Calculated properties

Q: What does DFT (PBEsol) give for Al3NPAs (Imm2) (+1% uniaxial strain along [010], other dimensions held)?
A: The strain energy Es is 0.959 meV per atom and the uniaxial tensile stress (negative in compression) is 1.841 GPa.

Q: What does DFT (PBEsol) give for rhombohedral barium titanium oxide (R3m) ((0001) plane strained biaxially by +2.4%)?
A: The strain energy Es is 13.88 meV per atom and the half-trace of the in-plane stress tensor (compression negative) is 6.860 GPa.

Task: estimate the PET-OMat-S (machine-learned potential) result for TiAgCu4 (F-43m) (under +3% shear between [001] and [110]).
Answer: strain energy Es 2.624 meV per atom and τ 2.084 GPa

Task: estimate the PET-MAD-S 1.6 (machine-learned potential) result for K4SeSO6 (P3m1) ((0001) plane strained biaxially by -2%).
Answer: strain energy Es 3.083 meV per atom and half-trace of the in-plane stress tensor (compression negative) -1.361 GPa

Task: estimate the DFT (PBEsol) result for Cs3Au3P2 (R-3m) (+1.5% [11-20] uniaxial strain).
Answer: strain energy Es 0.334 meV per atom and uniaxial tensile stress (negative in compression) 0.229 GPa

Q: What does PET-OMAD-S (machine-learned potential) give for rock-salt indium(III) nitride (Fm-3m) (+0.5% [111] uniaxial strain)?
A: The strain energy Es is 0.285 meV per atom and the uniaxial tensile stress (negative in compression) is 1.462 GPa.

Q: What does DFT (LDA) give for MgIn2SnAs4 (I-42m) (+1% biaxial strain in the (001) plane)?
A: The strain energy Es is 1.105 meV per atom and the half-trace of the in-plane stress tensor (compression negative) is 0.672 GPa.

Q: What does DFT (PBEsol) give for SrCu2SiS3Se (P1) (+1.6% biaxial strain in the (001) plane)?
A: The strain energy Es is 4.477 meV per atom and the half-trace of the in-plane stress tensor (compression negative) is 1.966 GPa.

Q: What does PET-MAD-S 1.6+D3(BJ) (machine-learned potential) give for Li7TaO6 (R3) (+2.4% [0001] uniaxial strain)?
A: The strain energy Es is 2.487 meV per atom and the uniaxial tensile stress (negative in compression) is 3.727 GPa.

Q: What does r2SCAN+rVV10 give for GeSb2S4 (R-3m) (under biaxial strain of -3% in the (0001) plane, other dimensions fixed)?
A: The strain energy Es is 19.00 meV per atom and the half-trace of the in-plane stress tensor (compression negative) is -4.699 GPa.

Q: What does DFT (LDA) give for zirconium trisulphide (ZrS3) (P21/m) (+2% [100] uniaxial strain)?
A: The strain energy Es is 2.601 meV per atom and the uniaxial tensile stress (negative in compression) is 2.065 GPa.

Q: What does DFT (PBEsol) give for Ca3S2Te (P-3m1) ((0001) plane strained biaxially by -2.25%)?
A: The strain energy Es is 8.125 meV per atom and the half-trace of the in-plane stress tensor (compression negative) is -2.368 GPa.

Q: What does DFT (r2SCAN) give for rock-salt magnesium telluride ((001) plane strained biaxially by +0.5%)?
A: The strain energy Es is 0.428 meV per atom and the half-trace of the in-plane stress tensor (compression negative) is 0.519 GPa.

Q: What does DFT (PBEsol) give for RbTlIn2Cl4 (P2/m) ((010) plane strained biaxially by +2.4%)?
A: The strain energy Es is 3.134 meV per atom and the half-trace of the in-plane stress tensor (compression negative) is 0.635 GPa.

Q: What does PET-OMat-S (machine-learned potential) give for CsRbCaCl4 (I4mm) (+1.2% biaxial strain in the (001) plane)?
A: The strain energy Es is 1.189 meV per atom and the half-trace of the in-plane stress tensor (compression negative) is 0.431 GPa.

Q: What does PET-OMAD-S (machine-learned potential) give for Ti2ZnGe3 (Amm2) ((100) plane strained biaxially by -2%)?
A: The strain energy Es is 7.690 meV per atom and the half-trace of the in-plane stress tensor (compression negative) is -4.118 GPa.

Q: What does DFT (r2SCAN) give for rhombohedral LaGaO3 (R-3c) (-3% uniaxial strain along [0001])?
A: The strain energy Es is 9.938 meV per atom and the uniaxial tensile stress (negative in compression) is -8.925 GPa.

Task: estimate the vdW-DF result for 4H-zinc(II) sulfide (+1% [0001] uniaxial strain, lateral dimensions fixed).
Answer: strain energy Es 0.912 meV per atom and uniaxial tensile stress (negative in compression) 1.289 GPa

Task: estimate the DFT (r2SCAN) result for cubic antiperovskite Ca3SnO (-4.5% [111] uniaxial strain).
Answer: strain energy Es 19.36 meV per atom and uniaxial tensile stress (negative in compression) -6.254 GPa

Task: estimate the SevenNet-l3i5 (machine-learned potential) result for Sn2GeSi9 (P3m1) (+1.2% [0001] uniaxial strain).
Answer: strain energy Es 1.019 meV per atom and uniaxial tensile stress (negative in compression) 1.177 GPa

Q: What does DFT (LDA) give for rhombohedral boron nitride (-2% [11-20] uniaxial strain)?
A: The strain energy Es is 9.627 meV per atom and the uniaxial tensile stress (negative in compression) is -18.35 GPa.

Task: estimate the DFT (r2SCAN) result for Zn5S2SeTe2 (Cm) ((001) plane strained biaxially by +1%).
Answer: strain energy Es 1.436 meV per atom and half-trace of the in-plane stress tensor (compression negative) 0.967 GPa

Q: What does DFT (PBEsol) give for MgIn2GeN4 (I-42m) (under biaxial strain of -1.5% in the (100) plane, other dimensions fixed)?
A: The strain energy Es is 6.142 meV per atom and the half-trace of the in-plane stress tensor (compression negative) is -4.991 GPa.

Q: What does DFT (r2SCAN) give for BiGaF6 (R-3) (-1% biaxial strain in the (11-20) plane)?
A: The strain energy Es is 0.606 meV per atom and the half-trace of the in-plane stress tensor (compression negative) is -0.656 GPa.